Simulation summary

- chalcopyrite BeSiN2, +2% (110) biaxial strain, out-of-plane dimension fixed: mBJ calculated direct band gap 5.114 eV
- SrRuNiSi2 (space group I-4m2): DFT (r2SCAN) volumetric mass density 5.766 g/cm^3, nearest-neighbor distance averaged over all atoms 2.512 Å, length of lattice vector a 4.018 Å, unit-cell edge length c 10.83 Å, average distance from the Ni site to its 4 nearest neighbors 2.335 Å